Relaxed structures from a DFT study of these cases:
- N on O's site with added H near the interface of amorphous SiO2 on amorphous InGaZnO4
- N on O's site near the interface of amorphous SiO2 on amorphous InGaZnO4

They can include metastable forms and reference structures, such as a clean host or a free molecule. Learned potentials proposed many of the starting structures, and made any amorphous part.

A periodic cell (Ga20HIn20NO149Si35Zn20, charge +6), relaxed in r2SCAN:
246
Lattice="11 0 0 0 11 0 0 0 26.3236" pbc="T T T"
Si 9.305 10.18 0.118
O 4.698 10.281 0.057
O 7.646 10.111 0.233
O 6.685 1.916 0.524
Zn 0.388 5.792 0.469
O 1.549 7.465 0.5
Zn 8.729 2.193 0.621
Ga 6.188 0.179 0.746
O 9.884 0.614 0.655
O 4.575 3.697 0.666
O 1.919 10.321 0.701
O 2.048 2.424 0.782
In 5.298 5.802 0.835
O 9.457 6.072 0.903
O 9.96 9.07 1.129
O 6.378 7.704 1.241
In 0.843 0.863 1.566
In 8.492 7.605 1.724
Ga 0.816 8.742 1.715
Zn 2.872 3.781 2.033
O 0.977 4.727 2.065
O 9.018 3.273 2.19
Zn 5.199 8.893 2.439
O 6.017 10.713 2.527
O 4.317 5.521 2.65
O 3.212 8.704 2.619
Ga 10.684 3.609 2.836
O 0.064 7.544 3
O 0.764 10.207 3.073
O 5.852 2.805 3.241
O 0.445 1.984 3.267
Zn 7.771 2.543 3.41
O 8.191 8.509 3.549
O 3.242 0.624 3.706
Ga 5.486 4.547 3.73
Zn 0.813 5.917 3.667
Zn 3.736 7.129 3.652
O 7.03 5.576 3.784
Ga 2.483 9.927 3.789
Zn 7.577 10.28 3.753
O 2.809 3.583 4.044
O 8.565 0.887 4.102
In 5.214 1.035 4.081
O 5.258 8.201 4.381
O 10.456 4.505 4.484
In 10.643 0.665 4.711
O 2.367 6.337 4.741
In 10.02 8.218 4.674
Zn 6.926 7.368 4.774
Ga 2.619 2.006 4.921
In 8.473 4.926 5.158
O 6.353 10.805 5.329
O 7.369 3.103 5.487
O 4.851 4.716 5.492
O 2.478 9.132 5.463
Ga 2.994 4.825 5.604
O 8.602 6.945 5.741
O 10.009 9.966 5.728
O 1.475 0.911 5.789
O 4.274 2.012 5.995
O 0.202 7.113 6.048
Zn 5.105 9.329 6.02
In 7.91 1.088 6.245
Zn 10.824 3.593 6.302
Ga 1.999 7.504 6.327
O 9.922 1.844 6.4
Ga 5.763 3.377 6.474
O 1.813 3.73 6.57
O 9.34 4.753 7.141
In 1.985 10.424 7.146
O 3.192 6.23 7.209
O 6.086 8.001 7.157
Ga 9.946 6.632 7.35
O 4.095 10.273 7.477
O 6.198 1.816 7.583
O 6.364 4.737 7.66
Zn 5.132 6.372 7.71
Zn 9.975 9.811 7.656
Ga 4.512 1.055 7.775
O 7.929 10.623 7.912
O 1.731 8.514 8.011
Ga 7.437 8.731 8.145
O 9.18 8.123 8.214
Ga 2.014 3.285 8.339
Zn 10.25 1.575 8.403
Ga 7.944 4.073 8.374
O 0.354 10.919 8.425
O 0.271 6.083 8.62
O 3.008 1.794 8.695
O 8.421 2.304 8.735
O 0.282 3.165 8.899
Ga 7.106 0.91 9.149
In 2.147 6.852 9.233
O 5.201 0.488 9.591
Ga 10.595 4.722 9.63
O 2.567 4.606 9.662
H 3.543 4.589 9.706
O 8.78 5.082 9.689
O 4.229 7.255 9.699
In 4.731 9.41 9.791
O 6.837 8.882 9.88
O 6.343 3.324 10.049
Zn 0.973 9.628 9.99
N 5.152 3.725 10.11
O 2.852 10.128 10.673
In 3.299 1.133 10.79
O 7.685 0.539 10.862
O 4.405 3.082 10.875
O 10.4 10.351 10.879
O 1.456 7.935 10.991
In 8.458 9.537 11.132
Ga 8.173 5.893 11.238
O 0.254 5.023 11.326
O 6.384 5.971 11.285
O 9.787 2.461 11.425
Ga 4.892 6.912 11.434
Zn 1.801 3.862 11.521
O 1.432 1.865 11.729
In 7.756 2.451 11.705
O 9.1 7.402 11.709
Ga 10.706 0.946 11.786
O 4.787 8.685 12.01
O 8.161 4.44 12.408
In 0.23 6.953 12.387
Zn 10.129 3.975 12.686
O 4.326 5.751 12.791
In 2.714 9.015 12.758
O 3.7 1.282 12.867
O 6.043 2.76 12.855
Zn 6.125 4.787 12.946
O 7.718 9.444 13.114
O 9.96 0.198 13.391
O 2.337 4.189 13.358
O 6.041 0.198 13.465
O 2.149 6.956 13.457
Ga 5.814 9.263 13.538
Si 5.148 1.554 13.555
O 1.413 10.432 13.637
Zn 8.689 7.883 13.714
O 10.559 8.533 13.669
Si 3.033 5.615 13.815
O 10.286 5.643 13.764
Zn 7.99 0.196 13.984
In 1.966 2.066 13.965
O 10.85 2.753 14.105
Si 10.904 10.046 14.119
O 6.402 7.611 14.283
O 4.114 9.403 14.449
O 8.191 2.081 14.525
O 6.449 5.071 14.915
O 4.906 2.115 15.024
Si 9.646 2.591 15.163
Si 9.77 5.547 15.279
O 8.532 6.656 15.345
O 3.496 5.541 15.375
Si 6.854 6.573 15.415
In 6.585 3.138 15.545
O 9.13 4.081 15.659
O 10.448 10.143 15.683
O 2.08 2.073 15.946
Si 4.123 9.783 16.051
O 10.978 5.832 16.254
O 5.523 10.605 16.251
O 9.988 1.631 16.397
O 2.831 10.613 16.501
O 8.019 10.93 16.478
Si 9.652 0.075 16.737
Si 3.546 5.093 16.95
O 6.436 6.918 16.91
O 4.28 8.473 16.951
Si 2.463 1.076 17.135
O 4.638 3.844 17.057
Si 6.602 0.217 17.261
O 6.36 1.895 17.371
O 2.055 4.754 17.475
Si 0.607 5.479 17.696
Si 5.171 7.442 17.807
O 3.788 1.519 18.003
O 4.193 6.168 17.972
Si 4.952 2.592 18.059
O 1.282 1 18.221
O 10.007 10.741 18.251
O 0.763 6.937 18.352
O 10.585 4.545 18.532
O 6.51 10.648 18.744
Si 10.968 0.749 19.118
O 5.819 8.12 19.133
O 10.056 2.074 19.338
O 5.393 3.11 19.504
O 2.717 8.085 19.679
Si 10.314 3.59 19.819
Si 1.266 7.376 19.806
Si 5.922 9.596 19.848
O 4.415 9.962 20.301
O 3.109 3.993 20.381
O 0.372 0.089 20.513
O 0.267 8.437 20.503
O 0.636 3.522 20.725
Si 4.67 3.878 20.739
O 9.085 4.16 20.746
O 1.397 6.044 20.705
O 5.219 5.392 20.92
Si 3.408 8.862 20.923
Si 1.787 4.545 21.12
O 6.795 9.714 21.193
Si 0.694 9.757 21.354
O 2.263 9.638 21.749
O 4.136 7.731 21.843
O 4.879 3.05 22.106
Si 5.029 6.426 22.149
Si 8.786 4.006 22.328
O 6.514 6.94 22.489
O 7.454 3.155 22.611
O 6.097 0.859 22.735
O 1.984 4.566 22.717
O 10.89 9.821 22.734
Si 6.797 10.402 22.682
Si 6.06 2.435 23.016
O 10.106 3.38 23.02
O 8.925 8.083 23
O 8.371 10.666 23.004
O 8.565 5.44 23.183
Si 7.861 6.935 23.326
O 4.376 5.587 23.415
Si 9.473 9.568 23.397
O 6.12 9.45 23.787
Si 2.919 5.034 23.917
O 5.71 2.753 24.587
Si 10.532 3.376 24.576
O 2.264 6.322 24.686
O 0.709 2.304 24.868
O 2.95 3.72 24.901
O 7.509 6.989 24.942
O 2.827 9.068 25.019
O 9.742 9.706 24.99
O 2.96 0.92 25.178
O 10.838 4.873 25.163
O 9.095 3.086 25.336
Si 2.226 2.373 25.462
In 6.036 8.503 25.527
In 8.641 5.203 25.555
Si 2.704 7.555 25.628
Si 3.093 10.444 25.868
Si 5.861 3.184 26.131
O 4.271 7.248 26.063
O 6.781 4.554 26.297

A periodic cell (Ga20HIn20NO149Si35Zn20, charge +6), relaxed in r2SCAN:
246
Lattice="11 0 0 0 11 0 0 0 26.3236" pbc="T T T"
Si 9.338 10.193 0.135
O 4.692 10.272 0.066
O 7.675 10.107 0.264
O 6.687 1.913 0.538
Zn 0.365 5.812 0.503
O 1.551 7.458 0.505
Zn 8.737 2.2 0.649
Ga 6.197 0.171 0.738
O 9.901 0.632 0.677
O 4.572 3.696 0.677
O 1.918 10.329 0.734
O 2.04 2.43 0.814
In 5.28 5.798 0.847
O 9.436 6.1 0.922
O 9.999 9.082 1.137
O 6.34 7.718 1.236
In 0.845 0.87 1.62
In 8.467 7.661 1.687
Ga 0.887 8.749 1.756
Zn 2.847 3.791 2.064
O 0.953 4.737 2.089
O 9.002 3.308 2.205
Zn 5.122 8.909 2.424
O 5.963 10.721 2.514
O 4.274 5.535 2.652
O 3.097 8.725 2.656
Ga 10.664 3.627 2.874
O 0.083 7.557 3.014
O 0.731 10.226 3.133
O 5.812 2.833 3.237
O 0.412 2 3.305
Zn 7.729 2.575 3.398
O 8.157 8.523 3.528
O 3.184 0.663 3.747
Ga 5.445 4.571 3.744
Zn 0.792 5.922 3.696
Zn 3.682 7.138 3.656
Zn 7.529 10.289 3.722
O 6.992 5.594 3.797
Ga 2.439 9.967 3.872
O 8.52 0.905 4.063
In 5.16 1.063 4.053
O 2.796 3.598 4.062
O 5.214 8.21 4.34
O 10.457 4.51 4.532
In 9.998 8.259 4.638
In 10.596 0.694 4.743
O 2.328 6.37 4.779
Zn 6.895 7.389 4.777
Ga 2.573 2.054 5.004
In 8.459 4.94 5.141
O 6.281 10.806 5.294
O 7.344 3.111 5.473
O 4.82 4.735 5.504
Ga 2.966 4.854 5.626
O 2.549 9.181 5.552
O 8.61 6.967 5.718
O 9.857 10.005 5.698
O 1.435 0.894 5.814
O 4.266 2.027 6.025
Zn 5.014 9.332 5.99
O 0.19 7.271 6.09
In 7.843 1.054 6.176
Zn 10.814 3.58 6.418
Ga 1.994 7.559 6.388
O 9.819 1.843 6.462
Ga 5.752 3.399 6.471
O 1.849 3.684 6.568
O 9.311 4.786 7.119
O 6.071 7.996 7.071
O 3.172 6.255 7.212
Ga 9.919 6.68 7.331
In 1.999 10.49 7.254
O 4.129 10.284 7.541
O 6.219 1.824 7.585
O 6.396 4.796 7.59
Zn 9.947 9.814 7.613
Zn 5.115 6.383 7.714
Ga 4.502 1.096 7.786
O 7.893 10.636 7.871
O 1.792 8.544 8.129
Ga 7.391 8.738 8.083
O 9.13 8.15 8.22
Ga 7.952 4.138 8.331
Zn 10.187 1.568 8.446
Ga 2.038 3.333 8.392
O 0.283 10.912 8.431
O 2.892 1.696 8.646
O 0.226 6.166 8.606
O 0.198 3.206 8.706
O 8.326 2.39 8.985
Ga 7.059 0.822 9.126
In 2.202 6.717 9.246
O 5.184 0.543 9.624
Ga 10.672 4.749 9.601
N 5.006 3.513 9.743
O 2.398 4.603 9.674
O 8.817 5.058 9.69
O 4.294 7.236 9.666
O 6.804 8.929 9.819
In 4.691 9.417 9.752
Zn 0.988 9.482 9.945
O 6.207 3.656 9.982
O 2.85 10.108 10.672
O 7.715 0.511 10.839
In 3.229 1.127 10.762
O 4.339 3.131 10.775
O 10.455 10.252 10.893
O 1.534 7.854 11.024
In 8.485 9.478 11.055
Ga 8.259 5.892 11.223
In 7.928 2.553 11.271
O 0.2 5.013 11.349
O 9.938 2.403 11.403
Zn 1.897 3.969 11.442
O 6.479 6.055 11.354
Ga 4.915 6.889 11.402
O 9.157 7.401 11.701
Ga 10.787 0.854 11.775
O 1.462 1.844 11.759
H 5.338 2.88 11.814
O 4.802 8.656 12.006
O 8.184 4.367 12.339
In 0.263 6.917 12.415
O 6.028 2.646 12.523
Zn 10.177 3.92 12.689
In 2.737 8.97 12.74
O 4.395 5.72 12.794
O 3.756 1.298 12.85
Zn 6.269 4.872 12.977
O 7.733 9.431 13.029
O 2.368 4.182 13.315
O 10.017 0.172 13.389
O 6.075 0.168 13.494
Si 5.205 1.515 13.53
O 2.193 6.92 13.483
Ga 5.846 9.236 13.515
O 1.443 10.373 13.64
Zn 8.701 7.894 13.713
O 10.577 8.489 13.705
Zn 8.045 0.244 13.772
Si 3.088 5.586 13.809
O 10.24 5.612 13.768
In 1.98 2.092 13.924
O 10.87 2.755 14.14
Si 10.935 10.005 14.135
O 6.498 7.634 14.319
O 4.156 9.384 14.445
O 8.199 2.064 14.518
O 5.093 2.292 14.896
O 6.517 5.086 14.925
Si 9.649 2.556 15.164
Si 9.781 5.515 15.298
O 3.539 5.49 15.371
O 8.586 6.657 15.417
Si 6.916 6.586 15.457
In 6.735 3.185 15.666
O 9.105 4.048 15.685
O 10.462 10.122 15.69
O 2.2 2.065 15.895
Si 4.151 9.78 16.043
O 0.027 5.734 16.242
O 5.514 10.661 16.246
O 9.987 1.604 16.402
O 2.843 10.588 16.498
O 8.031 10.893 16.544
Si 9.66 0.044 16.749
O 6.463 6.896 16.947
Si 3.581 5.068 16.951
O 4.337 8.48 16.952
Si 2.498 1.068 17.108
O 4.691 3.834 17.076
Si 6.611 0.204 17.277
O 6.393 1.893 17.398
O 2.097 4.711 17.485
Si 0.643 5.428 17.701
Si 5.189 7.434 17.825
O 3.818 1.502 17.992
O 4.202 6.165 17.965
Si 4.976 2.579 18.08
O 1.297 1.039 18.172
O 0.782 6.899 18.336
O 10.06 10.714 18.254
O 10.618 4.506 18.546
O 6.466 10.639 18.758
Si 0.012 0.74 19.102
O 5.821 8.103 19.161
O 10.076 2.045 19.351
O 5.399 3.088 19.532
O 2.716 8.044 19.691
Si 10.335 3.558 19.839
Si 1.257 7.35 19.799
Si 5.905 9.585 19.871
O 4.396 9.932 20.327
O 3.12 4.008 20.384
O 0.461 0.075 20.482
O 0.259 8.425 20.479
O 0.655 3.485 20.747
O 1.359 6.02 20.707
Si 4.675 3.869 20.759
O 9.103 4.135 20.758
O 5.248 5.373 20.944
Si 3.399 8.819 20.943
Si 1.79 4.533 21.131
O 6.785 9.717 21.209
Si 0.697 9.737 21.34
O 2.25 9.575 21.779
O 4.133 7.694 21.86
O 4.867 3.042 22.127
Si 5.043 6.405 22.173
Si 8.789 4.001 22.341
O 6.519 6.945 22.509
O 7.449 3.158 22.617
O 6.088 0.861 22.75
O 2 4.558 22.723
O 10.862 9.839 22.698
Si 6.784 10.403 22.698
Si 6.057 2.436 23.033
O 10.106 3.379 23.044
O 8.928 8.088 23.027
O 8.354 10.668 23.028
O 8.57 5.44 23.186
Si 7.869 6.933 23.343
O 4.391 5.568 23.44
Si 9.47 9.581 23.409
O 6.098 9.455 23.8
Si 2.922 5.032 23.93
O 5.713 2.754 24.604
Si 10.526 3.381 24.602
O 2.255 6.335 24.663
O 0.703 2.311 24.895
O 2.937 3.729 24.928
O 7.509 6.986 24.956
O 2.808 9.077 25.036
O 9.767 9.741 24.994
O 2.952 0.928 25.209
O 10.827 4.878 25.192
O 9.085 3.088 25.356
Si 2.217 2.382 25.494
In 6.007 8.485 25.524
In 8.635 5.203 25.583
Si 2.688 7.554 25.623
Si 3.082 10.448 25.889
Si 5.861 3.183 26.15
O 4.254 7.239 26.058
O 6.776 4.557 26.318

A periodic cell (Ga20HIn20NO149Si35Zn20, charge +6), relaxed in r2SCAN:
246
Lattice="11 0 0 0 11 0 0 0 26.3236" pbc="T T T"
Si 9.34 10.203 0.131
O 4.691 10.269 0.066
O 7.679 10.113 0.266
O 6.689 1.917 0.538
Zn 0.372 5.805 0.498
O 1.553 7.453 0.498
Zn 8.735 2.204 0.642
Ga 6.196 0.173 0.727
O 9.903 0.64 0.678
O 4.579 3.698 0.674
O 1.912 10.329 0.718
O 2.046 2.428 0.806
In 5.292 5.796 0.857
O 9.441 6.091 0.921
O 10.003 9.085 1.124
O 6.346 7.719 1.23
In 0.85 0.872 1.614
In 8.477 7.667 1.663
Ga 0.885 8.75 1.738
Zn 2.855 3.792 2.056
O 0.958 4.729 2.087
O 8.999 3.3 2.208
Zn 5.118 8.917 2.404
O 5.958 10.729 2.505
O 3.097 8.732 2.627
O 4.274 5.53 2.655
Ga 10.667 3.616 2.863
O 0.078 7.557 2.995
O 0.725 10.229 3.112
O 0.428 2 3.308
O 5.81 2.835 3.258
Zn 7.722 2.565 3.397
O 8.161 8.53 3.506
Zn 3.666 7.146 3.627
O 3.176 0.665 3.745
Zn 0.77 5.922 3.691
Zn 7.526 10.295 3.702
Ga 5.423 4.566 3.769
O 6.973 5.584 3.786
Ga 2.433 9.968 3.845
O 8.521 0.902 4.065
In 5.149 1.06 4.053
O 2.861 3.594 4.061
O 5.205 8.207 4.319
O 10.456 4.493 4.521
In 9.995 8.255 4.624
In 10.596 0.69 4.741
O 2.327 6.354 4.745
Zn 6.9 7.399 4.727
Ga 2.57 2.059 5.011
In 8.461 4.929 5.099
O 6.281 10.797 5.277
O 7.338 3.112 5.497
O 2.514 9.159 5.506
Ga 2.954 4.849 5.62
O 4.843 4.773 5.567
O 8.595 6.953 5.683
O 9.891 9.989 5.699
O 1.429 0.895 5.815
O 4.266 2.036 6.025
O 0.175 7.205 6.04
Zn 5.003 9.334 5.967
In 7.836 1.036 6.18
Zn 10.794 3.555 6.42
Ga 1.971 7.54 6.351
O 9.809 1.818 6.47
Ga 5.751 3.357 6.503
O 1.832 3.659 6.538
O 6.069 7.977 7.026
O 9.285 4.773 7.087
O 3.164 6.238 7.169
In 1.972 10.45 7.218
Ga 9.899 6.665 7.305
Zn 5.131 6.298 7.366
O 4.092 10.277 7.485
O 6.202 1.778 7.583
Zn 9.934 9.796 7.621
O 6.354 4.709 7.724
Ga 4.477 1.07 7.797
O 7.89 10.626 7.861
O 1.763 8.514 8.058
Ga 7.369 8.73 8.073
O 9.103 8.128 8.185
Ga 8.004 4.087 8.32
Ga 2.007 3.316 8.373
O 0.285 10.883 8.44
Zn 10.16 1.53 8.466
O 0.187 6.167 8.585
O 2.931 1.745 8.68
O 0.163 3.179 8.687
O 8.303 2.364 9.001
Ga 7.022 0.807 9.131
In 2.151 6.753 9.231
O 5.149 0.473 9.604
O 2.272 4.64 9.613
Ga 10.719 4.741 9.609
O 8.844 5.024 9.688
O 4.154 7.282 9.765
O 6.793 8.962 9.796
In 4.674 9.383 9.785
H 6.232 5.718 9.949
O 5.899 3.342 10.046
Zn 0.955 9.556 10.008
N 4.905 3.944 10.478
O 6.478 6.243 10.725
O 2.846 10.114 10.73
O 7.67 0.492 10.831
In 3.309 1.131 10.816
O 10.408 10.343 10.904
O 3.994 3.217 10.963
O 1.443 7.893 10.999
In 8.459 9.512 11.071
Ga 8.266 5.905 11.188
In 7.791 2.529 11.327
Zn 1.941 3.966 11.444
O 0.203 5 11.373
Ga 4.857 6.864 11.426
O 9.81 2.429 11.508
O 9.104 7.413 11.705
Ga 10.761 0.916 11.837
O 1.45 1.854 11.778
O 4.854 8.625 12.038
O 7.989 4.48 12.306
In 0.279 6.911 12.422
O 6.107 2.618 12.601
Zn 10.144 3.931 12.704
O 4.563 5.691 12.833
In 2.772 9.012 12.753
O 3.76 1.231 12.912
Zn 6.163 4.535 13.108
O 7.758 9.445 13.061
O 2.439 4.204 13.33
O 10.033 0.168 13.438
O 2.313 6.909 13.382
O 6.083 0.158 13.544
Si 5.244 1.546 13.507
Ga 5.877 9.236 13.55
Zn 8.698 7.88 13.724
O 10.582 8.464 13.71
O 1.453 10.339 13.683
Zn 8.046 0.258 13.814
Si 3.177 5.584 13.811
O 10.217 5.602 13.76
In 2.031 2.108 13.941
O 10.909 2.766 14.149
Si 10.942 9.981 14.16
O 6.551 7.563 14.25
O 4.186 9.337 14.481
O 8.251 2.064 14.568
O 5.078 2.295 14.906
O 6.537 5.034 15
Si 9.709 2.55 15.195
Si 9.802 5.509 15.312
O 3.598 5.522 15.379
Si 6.933 6.555 15.448
O 8.602 6.635 15.449
In 6.753 3.114 15.696
O 9.172 4.038 15.726
O 10.46 10.069 15.716
O 2.194 2.097 15.922
Si 4.157 9.779 16.066
O 0.07 5.766 16.22
O 5.535 10.634 16.28
O 10.054 1.571 16.411
O 2.853 10.614 16.476
O 8.051 10.903 16.563
Si 9.684 0.023 16.764
O 6.457 6.972 16.905
Si 3.615 5.073 16.959
O 4.295 8.502 17.017
Si 2.505 1.081 17.115
O 4.693 3.82 17.094
Si 6.63 0.188 17.305
O 6.397 1.873 17.434
O 2.122 4.739 17.476
Si 0.666 5.45 17.688
Si 5.198 7.451 17.831
O 3.823 1.492 18.014
O 4.247 6.157 17.978
Si 4.977 2.571 18.1
O 1.311 1.028 18.187
O 0.792 6.915 18.338
O 10.073 10.706 18.276
O 10.64 4.519 18.528
O 6.503 10.626 18.787
Si 0.021 0.747 19.11
O 5.846 8.093 19.174
O 10.086 2.058 19.338
O 5.407 3.087 19.547
O 2.728 8.043 19.702
Si 10.35 3.572 19.821
Si 1.262 7.363 19.803
Si 5.927 9.571 19.887
O 4.417 9.926 20.335
O 3.132 4.04 20.381
O 0.462 0.101 20.502
O 0.27 8.447 20.476
O 0.668 3.495 20.733
O 9.118 4.15 20.744
O 1.35 6.034 20.716
Si 4.683 3.882 20.765
Si 3.411 8.822 20.949
O 5.271 5.379 20.955
Si 1.795 4.548 21.127
O 6.8 9.7 21.23
Si 0.71 9.754 21.344
O 2.264 9.589 21.778
O 4.135 7.696 21.874
O 4.863 3.052 22.134
Si 5.052 6.41 22.182
Si 8.798 4.012 22.326
O 6.521 6.962 22.53
O 7.452 3.176 22.602
O 6.103 0.873 22.732
O 2.005 4.559 22.72
O 10.879 9.844 22.706
Si 6.798 10.414 22.704
Si 6.065 2.446 23.024
O 10.109 3.383 23.034
O 8.936 8.101 23.025
O 8.368 10.683 23.027
O 8.582 5.45 23.176
Si 7.883 6.942 23.343
O 4.399 5.567 23.445
Si 9.482 9.592 23.407
O 6.108 9.487 23.821
Si 2.929 5.028 23.927
O 5.727 2.754 24.6
Si 10.53 3.379 24.592
O 2.26 6.328 24.662
O 0.707 2.309 24.887
O 2.945 3.723 24.922
O 7.531 6.993 24.96
O 2.817 9.069 25.03
O 9.774 9.753 24.992
O 2.957 0.924 25.199
O 10.832 4.875 25.186
O 9.089 3.086 25.347
Si 2.221 2.377 25.486
In 6.007 8.476 25.517
In 8.643 5.202 25.576
Si 2.694 7.548 25.62
Si 3.084 10.444 25.88
Si 5.867 3.187 26.144
O 4.259 7.231 26.06
O 6.783 4.559 26.313

A periodic cell (Ga20HIn20NO149Si35Zn20, charge +6), relaxed in r2SCAN:
246
Lattice="11 0 0 0 11 0 0 0 26.3236" pbc="T T T"
Si 9.318 10.2 0.132
O 4.68 10.28 0.058
O 7.656 10.119 0.257
O 6.677 1.925 0.536
Zn 0.361 5.811 0.494
O 1.542 7.463 0.501
Zn 8.726 2.208 0.647
Ga 6.18 0.183 0.73
O 9.886 0.636 0.678
O 4.562 3.705 0.673
O 1.904 10.333 0.724
O 2.03 2.43 0.806
In 5.276 5.81 0.841
O 9.431 6.098 0.917
O 9.98 9.085 1.129
O 6.339 7.726 1.232
In 0.834 0.874 1.615
In 8.464 7.654 1.694
Ga 0.861 8.754 1.741
Zn 2.851 3.792 2.048
O 0.953 4.742 2.082
O 9.001 3.313 2.204
Zn 5.121 8.917 2.418
O 5.953 10.733 2.506
O 4.279 5.548 2.648
O 3.104 8.733 2.646
Ga 10.665 3.63 2.867
O 0.065 7.56 3.005
O 0.719 10.227 3.118
O 5.811 2.843 3.234
O 0.414 2.005 3.305
Zn 7.725 2.583 3.396
O 8.154 8.535 3.526
Zn 3.679 7.148 3.649
O 3.171 0.666 3.746
Ga 5.446 4.581 3.74
Zn 0.787 5.931 3.685
Zn 7.524 10.303 3.705
O 6.994 5.607 3.781
Ga 2.429 9.968 3.854
In 5.146 1.075 4.044
O 2.819 3.605 4.043
O 8.517 0.914 4.059
O 5.21 8.219 4.338
O 10.46 4.511 4.528
In 9.996 8.275 4.638
In 10.588 0.71 4.748
O 2.324 6.374 4.766
Zn 6.892 7.4 4.77
Ga 2.563 2.071 4.995
In 8.465 4.951 5.117
O 6.277 10.814 5.277
O 7.341 3.133 5.474
O 4.832 4.756 5.506
O 2.496 9.179 5.534
Ga 2.972 4.861 5.608
O 8.602 6.976 5.711
O 9.864 10.016 5.702
O 1.424 0.92 5.818
O 4.265 2.042 6.007
Zn 5.025 9.341 5.981
O 0.181 7.272 6.083
In 7.832 1.054 6.168
Zn 10.793 3.579 6.427
Ga 1.982 7.555 6.38
O 9.797 1.839 6.478
Ga 5.749 3.402 6.47
O 1.846 3.684 6.532
O 9.28 4.795 7.107
O 6.063 7.999 7.07
O 3.165 6.261 7.2
In 1.975 10.482 7.224
Ga 9.901 6.692 7.325
O 4.102 10.296 7.497
O 6.219 1.814 7.559
Zn 9.927 9.844 7.624
O 6.328 4.751 7.681
Zn 5.11 6.383 7.712
Ga 4.5 1.096 7.761
O 7.872 10.629 7.87
O 1.813 8.549 8.14
Ga 7.382 8.734 8.094
O 9.127 8.166 8.213
Ga 7.942 4.147 8.34
Ga 2.029 3.343 8.358
O 0.284 10.931 8.428
Zn 10.167 1.58 8.48
O 0.216 6.199 8.592
O 2.974 1.78 8.674
O 0.177 3.229 8.655
O 8.294 2.416 9.017
Ga 7.043 0.845 9.113
In 2.208 6.713 9.239
O 5.197 0.489 9.588
O 2.338 4.622 9.629
Ga 10.673 4.773 9.574
O 8.809 5.136 9.643
O 4.341 7.216 9.638
In 4.687 9.403 9.729
O 6.796 8.833 9.842
Zn 1.038 9.489 9.936
O 5.903 3.343 9.97
N 4.973 3.991 10.427
O 2.887 10.14 10.682
O 7.747 0.438 10.782
In 3.385 1.166 10.783
O 10.5 10.202 10.897
O 4.068 3.295 11.029
O 1.593 7.85 11.037
In 8.507 9.45 11.048
Ga 8.31 5.878 11.236
O 9.968 2.343 11.345
In 7.932 2.459 11.312
O 0.208 5.005 11.323
Ga 5.042 6.901 11.329
Zn 1.847 3.868 11.405
O 6.545 6.029 11.618
O 9.197 7.398 11.691
Ga 10.835 0.817 11.755
O 1.512 1.817 11.75
O 4.807 8.605 12.015
H 4.114 4.782 12.216
O 8.337 4.324 12.275
In 0.277 6.92 12.392
O 6.205 2.662 12.558
Zn 10.256 3.86 12.67
O 4.223 5.627 12.697
In 2.751 9.008 12.725
O 3.818 1.274 12.864
Zn 6.487 4.599 13.005
O 7.741 9.389 13.031
O 10.009 0.152 13.359
Si 5.305 1.59 13.45
O 2.276 4.178 13.352
O 6.113 0.177 13.466
O 2.165 6.953 13.546
Ga 5.851 9.251 13.517
O 1.447 10.418 13.642
Zn 8.739 7.898 13.714
O 10.616 8.493 13.703
Zn 8.053 0.23 13.775
O 10.303 5.593 13.752
In 2.031 1.995 13.921
Si 2.929 5.572 13.891
O 10.9 2.705 14.134
Si 10.939 10.017 14.13
O 6.401 7.645 14.362
O 4.144 9.42 14.423
O 8.239 2.037 14.559
O 5.103 2.309 14.856
O 6.513 5.057 14.903
Si 9.687 2.547 15.175
Si 9.796 5.517 15.266
O 8.57 6.645 15.33
O 3.52 5.494 15.389
Si 6.892 6.57 15.428
In 6.748 3.147 15.661
O 9.14 4.05 15.663
O 10.458 10.136 15.682
O 2.207 2.033 15.901
Si 4.165 9.779 16.028
O 0.005 5.781 16.248
O 5.523 10.669 16.235
O 10.023 1.613 16.431
O 2.854 10.558 16.526
O 8.042 10.908 16.555
Si 9.671 0.054 16.757
O 6.486 6.823 16.948
O 4.392 8.458 16.9
Si 3.563 5.068 16.98
Si 2.507 1.045 17.121
O 4.653 3.826 17.089
Si 6.613 0.208 17.275
O 6.388 1.897 17.404
O 2.068 4.736 17.492
Si 0.613 5.452 17.707
Si 5.218 7.416 17.804
O 3.826 1.482 18.005
O 4.198 6.174 17.97
Si 4.967 2.575 18.086
O 1.309 1.027 18.191
O 10.072 10.707 18.258
O 0.746 6.916 18.352
O 10.592 4.514 18.54
O 6.469 10.639 18.754
Si 0.015 0.74 19.11
O 5.839 8.1 19.138
O 10.076 2.046 19.346
O 5.394 3.089 19.535
O 2.699 8.052 19.687
Si 10.324 3.561 19.832
Si 1.24 7.362 19.81
Si 5.909 9.578 19.858
O 4.397 9.922 20.308
O 3.115 4.022 20.38
O 0.45 0.087 20.5
O 0.249 8.436 20.5
O 0.647 3.497 20.736
O 1.35 6.03 20.713
Si 4.668 3.873 20.759
O 9.09 4.134 20.752
O 5.25 5.373 20.945
Si 3.395 8.822 20.933
Si 1.782 4.542 21.127
O 6.78 9.711 21.201
Si 0.699 9.749 21.355
O 4.126 7.694 21.849
O 2.257 9.587 21.776
O 4.852 3.044 22.128
Si 5.038 6.408 22.17
Si 8.778 4.006 22.336
O 6.511 6.953 22.51
O 7.434 3.17 22.617
O 6.087 0.866 22.735
O 1.991 4.559 22.72
O 10.873 9.845 22.718
Si 6.785 10.408 22.686
Si 6.046 2.438 23.029
O 10.094 3.381 23.038
O 8.925 8.096 23.02
O 8.357 10.675 23.005
O 8.565 5.448 23.179
Si 7.866 6.942 23.337
O 4.383 5.572 23.436
Si 9.467 9.588 23.404
O 6.105 9.466 23.797
Si 2.914 5.034 23.927
O 5.7 2.75 24.601
Si 10.515 3.384 24.596
O 2.249 6.335 24.665
O 0.692 2.313 24.888
O 2.929 3.729 24.923
O 7.509 6.995 24.952
O 2.798 9.079 25.028
O 9.746 9.749 24.992
O 2.94 0.93 25.198
O 10.819 4.881 25.183
O 9.076 3.094 25.352
Si 2.206 2.382 25.486
In 6.008 8.496 25.52
In 8.627 5.209 25.575
Si 2.682 7.558 25.62
Si 3.07 10.451 25.881
Si 5.85 3.191 26.143
O 4.249 7.249 26.053
O 6.764 4.565 26.305
